ordered Mo₀.₅W₀.₅CrN (P4mm, #99)
functional: r2SCAN
remark: doubtful: it includes the strain energy of another functional's geometry
formation energy: -0.21 eV/atom

InSc3O6 (Cm)
functional: SevenNet-0 (machine-learned potential)
shear modulus (Hill average): 48.25 GPa
Young's modulus (Hill average): 129.6 GPa
Poisson's ratio (Hill average): 0.343
longitudinal speed of sound in a polycrystal: 6.680 km/s
transverse speed of sound in a polycrystal: 3.265 km/s
elastic Debye temperature: 468.2 K

intermetallic La₂FeIn₆Sn₂ (P4/mmm, #123)
functional: PBE
formation energy: -0.35 eV/atom

CsMgF3 (Pm-3m)
functional: r2SCAN
remark: without LO-TO splitting
highest zone-center phonon: 303 cm-1

ordered CdTe₀.₂₅S₀.₇₅ (P-43m, #215)
functional: PBEsol
lowest optical phonon at the zone centre (negative if imaginary): 46.19 cm⁻¹

intermetallic NbMo (Cmmm, #65), (001) biaxial strain, ε = -3%
functional: PBEsol
density of states within about 0.2 eV of the Fermi level: 0.589 states/eV per atom
mean Fermi velocity: 7.887 10⁵ m/s
energy relative to the unstrained cell: 32.72 meV/atom
mean in-plane stress, positive in tension: -11.06 GPa

beta-tin Si, uniaxial [110] strain of +1.5%
functional: PBEsol
lowest optical phonon at the zone centre (negative if imaginary): 122.3 cm⁻¹

InGaAlP3 (P3m1), +2% biaxial strain in the (0001) plane
functional: PBEsol
remark: doubtful
mean electronic relative permittivity: 10.33
long-wavelength refractive index (mean over directions): 3.214